Compound, Case, Theory, "C···C distance in the TS, breaking bond [Å]", "Rigid-slab imaginary frequency at the first-order saddle point, given as a positive number [1/cm]", q_Bader(ads) at the TS [e], ZPE difference between transition state and initial state [eV]
CCHCCHCHCC* dissociation into CHCCHCHCC* and C* on Ru(101̄1), -, rev-vdW-DF2, 1.79, 295, -1.73, -0.09
cyclo[CCCH(O)CHCH]_ad → CHCHCCCHO_ad on the (321) surface of Mo, -, rev-vdW-DF2, 1.98, 303, -2.18, -0.05
CCHCCHCO(a) → CHCCHC(a) + CO(a) on the nickel (111) surface, -, rev-vdW-DF2, 1.71, 324, -1.16, -0.09
C–C scission step star-C4* → CCC* + C* on the Ir (211) facet, star-C4: three bare carbon atoms around a fourth, rev-vdW-DF2, 2.06, 303, -1.13, -0.10